HSE06 predicts that a Li_{i} center in trigonal tellurium has a nearest-neighbour Li–Te distance, charge state +1 of 2.79 Å.